First-principles data

compound & space group & case & theory & remark & result \\
\hline
structurally amorphous Ru$_{50}$Ta$_{50}$ & - & liquid-quenched & PBEsol & a learned potential made the glass & typical distance from Ru to the nearest Ru 2.69 Å; typical distance from Ru to the nearest Ta 2.54 Å; typical distance from Ta to the nearest Ta 2.87 Å \\
TiSi2 & Fddd & randomly placed Ru atoms on Ti sites, 2.9 per 100 lattice sites, or 9% of the Ti sites & PBEsol & - & typical distance from Ru to the nearest Ru 4.37 Å; typical distance from Ru to the nearest Ti 3.16 Å; typical distance from Ru to the nearest Si 2.50 Å; typical distance from Ti to the nearest Ti 3.15 Å; typical distance from Ti to the nearest Si 2.52 Å; typical distance from Si to the nearest Si 2.50 Å \\